Calculated properties

| compound | space group | method | ε′(633 nm) | imaginary part of the dielectric function at 633 nm |
|---|---|---|---|---|
| LaSiBi | Cmcm | r²SCAN+rVV10 | 2.0 | 16 |
| Sc3IrGa5 | P-62m | r²SCAN | 12 | 20 |
| CuPt8La3 | R3m | r²SCAN | 3.7 | 21 |
| Ga2AuNi2 | P4/mbm | r²SCAN | 6.8 | 20 |
| Sn2Ni2Zr | P4/nmm | r²SCAN | 4.2 | 20 |
| RhRuZrSc | F-43m | r²SCAN | 0.15 | 16 |
| Sn4Mg3CaBa2 | P-4m2 | r²SCAN | 7.9 | 18 |
| Ni4CoTi5 | P4/mmm | r²SCAN | 5.5 | 11 |
| Heusler Rh2MnSn | Fm-3m | r²SCAN | 2.9 | 15 |
| VNbC2 | R-3m | r²SCAN | 3.9 | 14 |
| Ti2RhSr3O9 | P4/mmm | r²SCAN | 5.4 | 2.4 |
| Cu4MgCa2 | I4/mcm | r²SCAN | -8.2 | 9.4 |
| Zn5Cu4Zr2 | Fmmm | r²SCAN | -7.8 | 25 |
| Bi2AgSr2 | C2/m | r²SCAN+rVV10 | 5.2 | 12 |
| Ga2Au4Ag | C2/m | r²SCAN | -14 | 22 |
| CuSc6C4 | Cmcm | r²SCAN | 6.6 | 15 |